Simulation summary

LDA run on orthorhombic GaBiO4 (Cmmm, no. 65) finished: mean atomic volume = 11.6 Å³ per atom
r²SCAN+rVV10 run on tetragonal Ti8Fe2ZnCd (I4/mmm, no. 139), +1.5% uniaxial strain along [001], other dimensions held finished: electronic density of states near the Fermi level (within about 0.4 eV) = 0.712 states/eV per atom, E(ε) − E(0) = 1.918 meV/atom, σ (uniaxial, tension positive) = 2.461 GPa
r2SCAN run on monoclinic Sc2MoAlGa2 (C2/m, no. 12) finished: mean atomic volume = 17.6 Å³ per atom
PBEsol run on CaMnCr4Se8 (F-43m), +1% uniaxial strain along [111], other dimensions held finished: net spin moment = 1.21 μB per atom
PBEsol+DMFT run on orthorhombic WRuIrCo (Pmmm, no. 47) finished: calculated VBM–CBM gap = 0.00 eV
PBEsol run on tetragonal In2GaAl2As5 (I-4m2, no. 119), on the lattice of In2GaAl2P5 (remark: without LO-TO splitting) finished: highest phonon wavenumber at q = 0 (without LO–TO splitting) = 404 1/cm
optB88-vdW run on rhombohedral Pb3GeSe4 (R-3m, no. 166) (remark: doubtful: it includes the strain energy of another functional's geometry) finished: formation enthalpy = -0.48 eV per atom
r2SCAN run on tetragonal MnIr3 (P4/mmm, no. 123), +1.5% biaxial strain in the (110) plane (remark: not the ground state) finished: electronic density of states near the Fermi level (within about 0.4 eV) = 0.952 states/eV per atom, highest zone-center phonon frequency of the computed cell = 231.0 1/cm, maximum local spin moment = 3.555 Bohr magnetons, E(ε) − E(0) = 11.39 meV/atom, mean in-plane stress (negative in compression) = 8.469 GPa
PBEsol run on Ni2Ta4S11O (Cm) (remark: doubtful: the cell and its end members may not have kept one structure) finished: enthalpy of mixing ΔH_mix from the P42/mnm end members NiTa2O6 and NiTa2S6 = 25.75 meV/atom
HSE06 run on cubic Ba2ScVO6 (Fm-3m, no. 225) (remark: doubtful) finished: directionally averaged hole effective mass (harmonic mean) = 1.456 m0
r2SCAN run on monoclinic YScAl2N4 (C2/m, no. 12) finished: mean atomic volume = 10.7 Å³ per atom
PET-OMat-S+D3(BJ) (machine-learned potential) run on Bi2OS2 (P4/nmm) (remark: without LO-TO splitting) finished: highest phonon wavenumber at q = 0 (without LO–TO splitting) = 470 1/cm
PBEsol run on tetragonal Mg2ScZn (P4mm, no. 99) finished: electronic density of states near the Fermi level (within about 0.2 eV) = 0.800 states/eV per atom, VRH shear modulus G = 31.40 GPa, polycrystalline Young's modulus (Hill) = 78.12 GPa, c11 = 86.31 GPa, c12 = 25.94 GPa, c13 = 41.88 GPa
r2SCAN run on tetragonal Ba10CaLa (I4/mmm, no. 139), +2% biaxial strain in the (100) plane finished: unit-cell edge length c = 30.83 Å, ρ = 3.483 g cm⁻³, ⟨d_NN⟩ = 4.226 Å, shortest La–neighbor distance in the first coordination shell = 4.089 Å, distance from lanthanum to the furthest atom in its first coordination sphere = 4.178 Å, perpendicular strain ε_⊥ along the (100) normal = -0.886 %
HISS run on MoPdGeSi (Pmn21) finished: mean atomic volume = 14.9 Å³ per atom
HSE06 run on rhombohedral TeSeO6 (R-3, no. 148) finished: calculated VBM–CBM gap = 2.58 eV
r²SCAN+SOC run on monoclinic Mg2C3 (C2/m, no. 12) finished: calculated direct band gap = 2.650 eV
r2SCAN run on TiAg (P4/mmm) finished: electronic density of states near the Fermi level (within about 0.4 eV) = 1.179 states/eV per atom, highest zone-center phonon frequency of the computed cell = 262.7 1/cm
PBEsol run on rhombohedral BaMgBiBr (R-3m, no. 166) (remark: doubtful) finished: low-frequency dielectric constant = 13.6
SevenNet-0+D3(BJ) (machine-learned potential) run on trigonal CsKAg2Te2 (P-3m1, no. 164) finished: mean atomic volume = 33.3 Å³ per atom
r2SCAN run on tetragonal Sr2SeH2 (I4/mmm, no. 139), +6.75% shear strain between [110] and [001] finished: softest optical mode frequency at q = 0 (negative if unstable) = 80.19 1/cm, direction-averaged optical dielectric constant = 4.556, zero-frequency electronic refractive index (directional average) = 2.134
AM05 run on tetragonal MoAu6Zn (P4/mmm, no. 123) (remark: doubtful: a missing or small moment may come from starting with too little spin, or none) finished: net spin moment = 0.00 μB per atom
PBEsol run on trigonal Mg2STe (P3m1, no. 156), +2.25% biaxial strain in the (0001) plane finished: softest optical mode frequency at q = 0 (negative if unstable) = 63.79 1/cm
r2SCAN run on orthorhombic BaGe2F6 (Immm, no. 71) finished: formation enthalpy = -2.66 eV per atom